First-principles data

tetragonal HfO₂ (P4₂/nmc) / HSE / computed Eg (direct) 6.45 eV / computed band gap with SOC 6.37 eV [experimental value: HfO2 (phase not stated): smallest direct gap = 5.9 eV, band gap = 6.0 eV]